three-layer Aurivillius La2Bi2Ti3O12
functional: r²SCAN+rVV10
volume: 12.5 Å³ per atom

YAgIn2 (No. 139)
functional: r2SCAN
volume: 23.0 Å³ per atom